compound & space group & case & method & result \\
\hline
MoSTe & R3m & -1% biaxial strain in the (0001) plane & GW (G0W0@r2SCAN) & theoretical smallest direct gap 1.946 eV \\
Pb$_3$HgSeTe$_3$ & Amm2 & - & DFT-LDA & theoretical smallest direct gap 0.539 eV \\
LuSi$_2$TaO$_8$ & I$\bar{4}$ & - & PBE0 & theoretical smallest direct gap 5.949 eV \\
K5PS & P4/mmm & - & HSE06 hybrid DFT & theoretical smallest direct gap 1.263 eV \\
MgB2GeN4 & I-42m & +1.2% uniaxial strain along [100] & GLLB-SC & theoretical smallest direct gap 5.441 eV \\
Sb$_2$Te$_2$O$_7$ & C2/m & - & DD-r2SCANH+SOC & theoretical smallest direct gap 4.453 eV \\
K$_2$HgSiS$_2$Se$_2$ & C2 & - & HSE06 hybrid DFT & theoretical smallest direct gap 2.400 eV \\
ZnAl$_2$SnN$_4$ & I$\bar{4}$2m & - & DFT (PBEsol) & theoretical smallest direct gap 1.578 eV \\
Li$_2$TiN$_2$ & P$\bar{3}$m1 & on the lattice of Li2HfN2 & DFT-LDA & theoretical smallest direct gap 1.272 eV \\
K4SeSO6 & P3m1 & -3% biaxial strain in the (0001) plane, other dimensions held & r2SCAN+D3(BJ) & theoretical smallest direct gap 4.968 eV \\
Ga3Al2AsSb4 & R3m & -1.6% uniaxial strain along [0001] & HSE06 hybrid DFT & theoretical smallest direct gap 0.213 eV; energy relative to the unstrained cell 2.402 meV/atom; uniaxial stress, positive in tension -1.721 GPa \\
TiSiC$_2$ & P6$_3$mc & -3% biaxial strain in the (10-10) plane & DD-r2SCANH & theoretical smallest direct gap 1.532 eV \\
CaBi2S3O & Cm & - & r2SCAN meta-GGA & theoretical smallest direct gap 1.852 eV \\
Mg3CdO4 & C2/m & on the lattice of Mg3ZnO4 & HSE06 hybrid DFT & theoretical smallest direct gap 5.051 eV \\
LaInO3 & P63/mmc & at 4 GPa & r2SCAN meta-GGA & theoretical smallest direct gap 3.083 eV \\
AgAcPH & P4/nmm & - & r2SCAN+SOC & theoretical smallest direct gap 0.351 eV \\